Computed values

According to DFT-r2SCAN, Ti2CS (space group P63/mmc) has a formation energy of -1.43 eV/atom. At the DFT-r2SCAN level, tetragonal ZnCN2 (space group I-4m2) shows a formation energy of -0.14 eV/atom. At the DFT-r2SCAN level, monoclinic Au5Ag6Pt19B4 (space group Cm) shows a formation energy of -0.13 eV/atom. At the DFT-r2SCAN level, triclinic Zr7Y2N10 (space group P-1) shows a formation energy of -1.90 eV/atom. According to DFT-r2SCAN, hexagonal Nb2AlN3 (space group P63/mmc) has a formation energy of -1.38 eV/atom. At the r2SCAN+rVV10 level, monoclinic ordered Mg0.75Cd0.25B4 (space group Pm) shows a formation energy of -0.08 eV/atom. According to r2SCAN+U+rVV10, monoclinic CuSiO3 (space group C2/m) has a formation energy of -2.11 eV/atom. At the DFT-r2SCAN level, monoclinic InAuPd4 (space group C2/m) shows a formation energy of -0.35 eV/atom. According to DFT-r2SCAN, monoclinic NiLu2Ge6 (space group C2/m) has a formation energy of -0.52 eV/atom. At the r2SCAN+rVV10 level, rhombohedral SnMnTe2 (space group R-3m) shows a formation energy of -0.37 eV/atom. According to r2SCAN+rVV10, Na2CuVS4 (space group Fddd) has a formation energy of -1.04 eV/atom. According to HSEsol, orthorhombic In16SbTe7S16 (space group Cmm2) has a formation energy of -0.55 eV/atom.